{"formula": "CaLuSe2", "sg": "#166", "xc": "GGA-PBEsol", "ρ × λ (directional average) [10⁻¹⁶ Ω m²]": 17.26, "(ρλ)_ab [10⁻¹⁶ Ω m²]": 15.20, "ρλ along the c-axis [10⁻¹⁶ Ω m²]": 23.69, "νH": 0.243, "longitudinal acoustic velocity (polycrystalline average) [km s⁻¹]": 4.361, "shear sound speed (polycrystalline) [km s⁻¹]": 2.541}
{"formula": "Mg2NiAg", "sg": "#123", "xc": "GGA-PBEsol", "ρ × λ (directional average) [10⁻¹⁶ Ω m²]": 8.679, "(ρλ)_ab [10⁻¹⁶ Ω m²]": 8.438, "ρλ along the c-axis [10⁻¹⁶ Ω m²]": 9.206, "νH": 0.322, "longitudinal acoustic velocity (polycrystalline average) [km s⁻¹]": 4.733, "shear sound speed (polycrystalline) [km s⁻¹]": 2.428}
{"formula": "TiAuAl", "sg": "#107", "xc": "GGA-PBEsol", "ρ × λ (directional average) [10⁻¹⁶ Ω m²]": 13.17, "(ρλ)_ab [10⁻¹⁶ Ω m²]": 13.78, "ρλ along the c-axis [10⁻¹⁶ Ω m²]": 12.11, "νH": 0.311, "longitudinal acoustic velocity (polycrystalline average) [km s⁻¹]": 4.863, "shear sound speed (polycrystalline) [km s⁻¹]": 2.549}
{"formula": "TiVAl2", "sg": "#139", "xc": "GGA-PBEsol", "ρ × λ (directional average) [10⁻¹⁶ Ω m²]": 10.56, "(ρλ)_ab [10⁻¹⁶ Ω m²]": 11.01, "ρλ along the c-axis [10⁻¹⁶ Ω m²]": 9.755, "νH": 0.291}
{"formula": "Y2AgSn", "sg": "#123", "xc": "GGA-PBEsol", "ρ × λ (directional average) [10⁻¹⁶ Ω m²]": 14.63, "(ρλ)_ab [10⁻¹⁶ Ω m²]": 13.28, "ρλ along the c-axis [10⁻¹⁶ Ω m²]": 18.37, "νH": 0.344, "longitudinal acoustic velocity (polycrystalline average) [km s⁻¹]": 3.900, "shear sound speed (polycrystalline) [km s⁻¹]": 1.900}
{"formula": "LaRhSi2", "sg": "R-3m", "xc": "GGA-PBEsol", "ρ × λ (directional average) [10⁻¹⁶ Ω m²]": 19.83, "(ρλ)_ab [10⁻¹⁶ Ω m²]": 17.17, "ρλ along the c-axis [10⁻¹⁶ Ω m²]": 28.72, "νH": 0.330, "longitudinal acoustic velocity (polycrystalline average) [km s⁻¹]": 5.381, "shear sound speed (polycrystalline) [km s⁻¹]": 2.711}
{"formula": "ZrTiBSe", "sg": "#160", "xc": "GGA-PBEsol", "ρ × λ (directional average) [10⁻¹⁶ Ω m²]": 15.71, "(ρλ)_ab [10⁻¹⁶ Ω m²]": 12.51, "ρλ along the c-axis [10⁻¹⁶ Ω m²]": 32.19, "νH": 0.215, "longitudinal acoustic velocity (polycrystalline average) [km s⁻¹]": 6.728, "shear sound speed (polycrystalline) [km s⁻¹]": 4.053}
{"formula": "ZrSiSb2", "sg": "#38", "xc": "GGA-PBEsol", "ρ × λ (directional average) [10⁻¹⁶ Ω m²]": 57.83}
{"formula": "ZrTiZnGa", "sg": "#119", "xc": "GGA-PBEsol", "ρ × λ (directional average) [10⁻¹⁶ Ω m²]": 12.81, "(ρλ)_ab [10⁻¹⁶ Ω m²]": 10.14, "ρλ along the c-axis [10⁻¹⁶ Ω m²]": 27.04, "νH": 0.315, "longitudinal acoustic velocity (polycrystalline average) [km s⁻¹]": 5.220, "shear sound speed (polycrystalline) [km s⁻¹]": 2.712}
{"formula": "ZrPdCu", "sg": "I4mm", "xc": "GGA-PBEsol", "ρ × λ (directional average) [10⁻¹⁶ Ω m²]": 13.72, "(ρλ)_ab [10⁻¹⁶ Ω m²]": 12.45, "ρλ along the c-axis [10⁻¹⁶ Ω m²]": 17.26, "νH": 0.348}
{"formula": "TiRh2Li", "sg": "#123", "xc": "GGA-PBEsol", "ρ × λ (directional average) [10⁻¹⁶ Ω m²]": 10.48, "(ρλ)_ab [10⁻¹⁶ Ω m²]": 11.29, "νH": 0.305, "longitudinal acoustic velocity (polycrystalline average) [km s⁻¹]": 5.482, "shear sound speed (polycrystalline) [km s⁻¹]": 2.902, "θD from elastic constants [K]": 409.4}
{"formula": "Mg2PtPd", "sg": "#139", "xc": "GGA-PBEsol", "ρ × λ (directional average) [10⁻¹⁶ Ω m²]": 12.14, "(ρλ)_ab [10⁻¹⁶ Ω m²]": 14.68, "ρλ along the c-axis [10⁻¹⁶ Ω m²]": 9.023, "νH": 0.316, "longitudinal acoustic velocity (polycrystalline average) [km s⁻¹]": 4.463, "shear sound speed (polycrystalline) [km s⁻¹]": 2.313}
{"formula": "WPdSi2", "sg": "#123", "xc": "GGA-PBEsol", "ρ × λ (directional average) [10⁻¹⁶ Ω m²]": 11.45, "(ρλ)_ab [10⁻¹⁶ Ω m²]": 9.440, "ρλ along the c-axis [10⁻¹⁶ Ω m²]": 19.91, "νH": 0.412, "longitudinal acoustic velocity (polycrystalline average) [km s⁻¹]": 4.980, "shear sound speed (polycrystalline) [km s⁻¹]": 1.925}
{"formula": "HfZrCu2", "sg": "#99", "xc": "GGA-PBEsol", "ρ × λ (directional average) [10⁻¹⁶ Ω m²]": 10.84, "(ρλ)_ab [10⁻¹⁶ Ω m²]": 9.745, "ρλ along the c-axis [10⁻¹⁶ Ω m²]": 13.97, "νH": 0.313, "longitudinal acoustic velocity (polycrystalline average) [km s⁻¹]": 4.591, "shear sound speed (polycrystalline) [km s⁻¹]": 2.396}
{"formula": "Sr2PdAl", "sg": "#160", "xc": "GGA-PBEsol", "ρ × λ (directional average) [10⁻¹⁶ Ω m²]": 17.33, "(ρλ)_ab [10⁻¹⁶ Ω m²]": 16.05, "ρλ along the c-axis [10⁻¹⁶ Ω m²]": 20.64, "νH": 0.379, "longitudinal acoustic velocity (polycrystalline average) [km s⁻¹]": 2.919, "shear sound speed (polycrystalline) [km s⁻¹]": 1.289}
{"formula": "SiWCN", "sg": "#156", "xc": "GGA-PBEsol", "ρ × λ (directional average) [10⁻¹⁶ Ω m²]": 10.59, "(ρλ)_ab [10⁻¹⁶ Ω m²]": 8.957, "ρλ along the c-axis [10⁻¹⁶ Ω m²]": 16.68, "νH": 0.293, "longitudinal acoustic velocity (polycrystalline average) [km s⁻¹]": 6.843, "shear sound speed (polycrystalline) [km s⁻¹]": 3.705}
{"formula": "YCuP2", "sg": "I-4m2", "xc": "GGA-PBEsol", "ρ × λ (directional average) [10⁻¹⁶ Ω m²]": 25.55, "(ρλ)_ab [10⁻¹⁶ Ω m²]": 24.39, "ρλ along the c-axis [10⁻¹⁶ Ω m²]": 28.25, "νH": 0.248, "longitudinal acoustic velocity (polycrystalline average) [km s⁻¹]": 6.177, "shear sound speed (polycrystalline) [km s⁻¹]": 3.575}
{"formula": "TaRuCoMg", "sg": "#216", "case": "on the lattice of TaRuCoZn", "xc": "GGA-PBEsol", "remark": "doubtful", "ρ × λ (directional average) [10⁻¹⁶ Ω m²]": 44.54}
{"formula": "Zr2ZnIn", "sg": "#139", "xc": "GGA-PBEsol", "ρ × λ (directional average) [10⁻¹⁶ Ω m²]": 11.40, "(ρλ)_ab [10⁻¹⁶ Ω m²]": 9.220, "ρλ along the c-axis [10⁻¹⁶ Ω m²]": 21.64, "νH": 0.318, "longitudinal acoustic velocity (polycrystalline average) [km s⁻¹]": 4.655, "shear sound speed (polycrystalline) [km s⁻¹]": 2.404}
{"formula": "MgAgCu2", "sg": "#119", "xc": "GGA-PBEsol", "ρ × λ (directional average) [10⁻¹⁶ Ω m²]": 7.974, "(ρλ)_ab [10⁻¹⁶ Ω m²]": 8.250, "ρλ along the c-axis [10⁻¹⁶ Ω m²]": 7.475, "νH": 0.369}
{"formula": "La2PtAu", "sg": "#166", "xc": "GGA-PBEsol", "ρ × λ (directional average) [10⁻¹⁶ Ω m²]": 16.48, "(ρλ)_ab [10⁻¹⁶ Ω m²]": 16.87, "ρλ along the c-axis [10⁻¹⁶ Ω m²]": 15.76, "νH": 0.365, "longitudinal acoustic velocity (polycrystalline average) [km s⁻¹]": 3.135, "shear sound speed (polycrystalline) [km s⁻¹]": 1.447}
{"formula": "TiNbGa2", "sg": "#123", "xc": "GGA-PBEsol", "ρ × λ (directional average) [10⁻¹⁶ Ω m²]": 11.26, "(ρλ)_ab [10⁻¹⁶ Ω m²]": 11.92, "ρλ along the c-axis [10⁻¹⁶ Ω m²]": 10.14, "νH": 0.317}
{"formula": "Sc2SeP", "sg": "#160", "xc": "GGA-PBEsol", "ρ × λ (directional average) [10⁻¹⁶ Ω m²]": 18.66, "(ρλ)_ab [10⁻¹⁶ Ω m²]": 13.57, "ρλ along the c-axis [10⁻¹⁶ Ω m²]": 74.49, "νH": 0.232, "longitudinal acoustic velocity (polycrystalline average) [km s⁻¹]": 6.390, "shear sound speed (polycrystalline) [km s⁻¹]": 3.774}
{"formula": "BaMgAg2", "sg": "R-3m", "xc": "GGA-PBEsol", "ρ × λ (directional average) [10⁻¹⁶ Ω m²]": 14.80, "(ρλ)_ab [10⁻¹⁶ Ω m²]": 12.66, "ρλ along the c-axis [10⁻¹⁶ Ω m²]": 22.39, "νH": 0.290, "longitudinal acoustic velocity (polycrystalline average) [km s⁻¹]": 3.234, "shear sound speed (polycrystalline) [km s⁻¹]": 1.759}
{"formula": "VRhGa", "sg": "#107", "xc": "GGA-PBEsol", "ρ × λ (directional average) [10⁻¹⁶ Ω m²]": 11.32, "(ρλ)_ab [10⁻¹⁶ Ω m²]": 14.77, "ρλ along the c-axis [10⁻¹⁶ Ω m²]": 7.721, "νH": 0.331, "longitudinal acoustic velocity (polycrystalline average) [km s⁻¹]": 5.769, "shear sound speed (polycrystalline) [km s⁻¹]": 2.899}
{"formula": "HfVAl2", "sg": "#123", "xc": "GGA-PBEsol", "ρ × λ (directional average) [10⁻¹⁶ Ω m²]": 11.36, "(ρλ)_ab [10⁻¹⁶ Ω m²]": 11.17, "ρλ along the c-axis [10⁻¹⁶ Ω m²]": 11.74, "νH": 0.264, "longitudinal acoustic velocity (polycrystalline average) [km s⁻¹]": 5.582, "shear sound speed (polycrystalline) [km s⁻¹]": 3.163}
{"formula": "SrAu2Zn", "sg": "R-3m", "xc": "GGA-PBEsol", "ρ × λ (directional average) [10⁻¹⁶ Ω m²]": 13.30, "(ρλ)_ab [10⁻¹⁶ Ω m²]": 10.49, "ρλ along the c-axis [10⁻¹⁶ Ω m²]": 28.54, "νH": 0.315, "longitudinal acoustic velocity (polycrystalline average) [km s⁻¹]": 3.073, "shear sound speed (polycrystalline) [km s⁻¹]": 1.596}
{"formula": "SrMg2In", "sg": "#216", "xc": "GGA-PBEsol", "ρ × λ (directional average) [10⁻¹⁶ Ω m²]": 16.97, "νH": 0.265, "longitudinal acoustic velocity (polycrystalline average) [km s⁻¹]": 3.859, "shear sound speed (polycrystalline) [km s⁻¹]": 2.181, "θD from elastic constants [K]": 242.8}
{"formula": "ScHfZnCd", "sg": "#99", "xc": "GGA-PBEsol", "ρ × λ (directional average) [10⁻¹⁶ Ω m²]": 18.34, "(ρλ)_ab [10⁻¹⁶ Ω m²]": 18.90, "ρλ along the c-axis [10⁻¹⁶ Ω m²]": 17.32, "νH": 0.350, "longitudinal acoustic velocity (polycrystalline average) [km s⁻¹]": 3.986, "shear sound speed (polycrystalline) [km s⁻¹]": 1.913}
{"formula": "LaLuS2", "sg": "#123", "xc": "GGA-PBEsol", "ρ × λ (directional average) [10⁻¹⁶ Ω m²]": 10.08, "(ρλ)_ab [10⁻¹⁶ Ω m²]": 10.23, "ρλ along the c-axis [10⁻¹⁶ Ω m²]": 9.799, "νH": 0.321}
{"formula": "Ti2VSn", "sg": "#123", "xc": "GGA-PBEsol", "ρ × λ (directional average) [10⁻¹⁶ Ω m²]": 12.45, "(ρλ)_ab [10⁻¹⁶ Ω m²]": 13.06, "ρλ along the c-axis [10⁻¹⁶ Ω m²]": 11.39, "νH": 0.305, "longitudinal acoustic velocity (polycrystalline average) [km s⁻¹]": 5.674, "shear sound speed (polycrystalline) [km s⁻¹]": 3.007}
{"formula": "La2GaTe", "sg": "#166", "xc": "GGA-PBEsol", "ρ × λ (directional average) [10⁻¹⁶ Ω m²]": 24.54, "(ρλ)_ab [10⁻¹⁶ Ω m²]": 18.94, "ρλ along the c-axis [10⁻¹⁶ Ω m²]": 60.14, "νH": 0.326, "longitudinal acoustic velocity (polycrystalline average) [km s⁻¹]": 3.650, "shear sound speed (polycrystalline) [km s⁻¹]": 1.855}